First-principles data

At the MS2 level, tetragonal HfNbCN (P4/mmm, #123) shows a volume of 11.5 Å³/atom.
According to PBE+D3, trigonal Na2BaMgP2O8 (P-3, #147) ((0001) in-plane biaxial strain of -0.75%) has a theoretical smallest direct gap of 5.340 eV.
According to LAK, tetragonal Ba2HfRuO6 (P4/mmm, #123) (+1.6% biaxial strain in (001), no Poisson relaxation) (remark: not the ground state) has a theoretical band gap of 0.00 eV.
According to PBE+D3, CaBi3 (Pm-3m) has a bulk modulus of 45 GPa.
At the HSE06@PBE level, trigonal AlNO4 (P3_121, #152) shows a theoretical smallest direct gap of 7.927 eV.
According to LDA, tetragonal HfO2 (remark: without LO-TO splitting) has a highest zone-center phonon of 686 cm-1. As measured, HfO2 (monoclinic, P21/c) has a highest zone-centre phonon of 774 cm⁻¹ (highest Raman-active mode, Raman spectroscopy).
At the GGA-PBE level, orthorhombic Cu5NiSn2 (Pmm2, #25) shows a theoretical band gap of 0.00 eV.
At the LDA level, triclinic Ga2ScAlO6 (P1, #1) ((100) in-plane biaxial strain of +0.5%) shows a hole mass (harmonic mean over directions) of 3.266 m_e.
According to GGA-PBE, monoclinic ZrTaWSi6 (P2, #3) (ε_[010] = -1.5%, uniaxial) has a density of states within about 0.2 eV of the Fermi level of 0.302 states/eV per atom.
According to MACE-MPA-0 (machine-learned potential), monoclinic CrMoN2 (Cm, #8) has a volume of 9.2 Å³/atom.
According to GGA-PBE, orthorhombic WVO4 (Cmmm, #65) (in the ferromagnetic phase) has a density of states within about 0.4 eV of the Fermi level of 0.477 states/eV per atom, a spin polarisation near the Fermi level of 49.82 %, a shear modulus (Hill average) of 111.7 GPa, a Young's modulus (Hill average) of 285.9 GPa and a largest spin moment on one atom of 1.362 μB.
According to r²SCAN, spinel CdY2Se4 (Fd-3m) (+1.5% shear strain between [110] and [001]) has a hole mass (harmonic mean over directions) of 0.424 m_e, an energy relative to the unstrained cell of 0.520 meV/atom and a shear stress of 0.384 GPa.